Simulation summary

* SrTiO3 (perovskite, 8 f.u. cell, 4 Ca in place of Sr), one quasi-random cell, (001) film at -2% biaxial strain, space group P42mc, pseudocubic axes a ≤ b: r2SCAN+rVV10 (remark: this method missed its lab check; the perovskite cell's tilts and polarity may come from its cation order; for one orientation of the dopants; the cell is polar, so this may be a frozen ferroelectric's response; r2SCAN+rVV10 missed a lab check of how strain shifts anatase's soft mode; omits the quantum motion that keeps real SrTiO3 non-polar) ω_soft (E ∥ a) 87 1/cm, soft-mode frequency ω_s in the b direction 87 1/cm, frequency of the soft mode polarized along c 43 1/cm, soft-mode fraction of the ionic dielectric constant along a 0.26, fractional soft-mode contribution to ε_ion along b 0.26, fraction of the c-axis ionic permittivity due to the soft mode 0.45
* gas-phase reaction Hf(CH3O)3Cp + SiH3OH → Hf(OSiH3)(CH3O)3 + CpH, second reactant: a molecular model of a lone silanol, in its smallest model; surface modeled: silica: transition-state theory with Eckart tunneling on PW6B95-D3(BJ)//ωB97X-D3(BJ) (remark: not checked against measurements) log10 of the high-pressure-limit rate constant (cm³ molecule⁻¹ s⁻¹) at 100 °C -22.2, log10 of the high-pressure-limit rate constant (cm³ molecule⁻¹ s⁻¹) at 200 °C -20.8, log10 of the high-pressure-limit rate constant (cm³ molecule⁻¹ s⁻¹) at 300 °C -19.9, log10 of the high-pressure-limit rate constant (cm³ molecule⁻¹ s⁻¹) at 400 °C -19.2
* substitutional Y on the Zr site with a paired O vacancy at the 180° domain boundary on the (010) plane in polar Pca2₁ ZrO2, with the tetragonal pattern kept and the polar layers in register, charge +1, defect at (0, 0, 0) and (-0.25, -0.25, 0.25) of the non-polar parent's cell, 3-fold O site, one defect per 54 Å² of wall, wall moving with oxygen staying in its cation tetrahedron: r2SCAN on r2SCAN+rVV10 geometries (remark: not checked against measurements; the wall slides freely from some places; only estimated from the clean wall's barrier; uncorrected for its images' field, which can attract the wall) overall migration barrier of the domain wall past the defect in the easier direction 1.047 eV, ΔE_barrier for the DW to pass the defect, overall, harder direction 1.089 eV
* W(NtBu)2(NMe2)2 adsorbed on TiN(111), with a full layer of NH in the places of the next N, coverage 0.68 per nm², intact: r2SCAN+rVV10 (remark: an idealized termination) shortest adsorbate-surface H···H contact (non-bonded) 2.02 Å
* gaseous HfEtCl2⁺, singlet, rearranged, cation of: dichloro(ethyl)hafnium: ωB97X-D3(BJ) q_Hirshfeld(Hf) 0.97 e, charge on each chlorine atom by Hirshfeld partitioning -0.07 e
* OH-terminated α-Al2O3(0001) with 15.3 bridging OH nm⁻², band of the O-H stretch of hydrogen-bonded OH bonded to two Al (the 4th highest in wavenumber of 4 such; one mode per cell) at the reacting site before the step O-H* + O-MoF5* → (O)2MoF4* + HF (earlier: MoF6 binds at O-H and loses F as HF), 1.4 nm² cell: GGA-PBEsol (remark: not checked against measurements; rough, from few k-points) in-plane infrared intensity I_x + I_y per cell 740 km/mol
* *CH2C(O)CH2O → *CH2C(O)CHO + *H over Cu(111): rev-vdW-DF2 (remark: this method missed its lab check) reaction barrier measured from the adsorbed reactant 1.01 eV
* monoclinic HfO2 in P21/c, interstitial Ru, in its lowest form at each charge: HSE (remark: the spin is unsure; the supercell may bias an open shell's anisotropy; not checked against measurements) lowest eigenvalue of the elastic dipole tensor in charge state +2, with the Fermi level at the VBM (positive for lattice expansion) 5.1 eV, elastic dipole tensor, middle principal component, q = +2, E_F at VBM, positive if the defect expands the lattice 14.0 eV, P_1 in the +2 charge state for E_F = E_v (elastic dipole principal values ordered P_1 ≥ P_2 ≥ P_3, positive for dilatation of the crystal) 19.0 eV